Zr2TiN in P63/mmc, no. 194 / r2SCAN meta-GGA / bulk modulus K 133 GPa